Within r²SCAN, Sc solute at the fcc Cu Σ5 (001) twist boundary (1.56 at/nm² of solute) (remark: this method missed its lab check) is found to have a ΔE_seg of the lowest-energy segregation site vs. the most stable bulk Cu site (negative = favourable) of -0.70 eV.